First-principles data

Ba3Si2As4 (space group C2/c) by HSE => calculated least direct gap 1.45 eV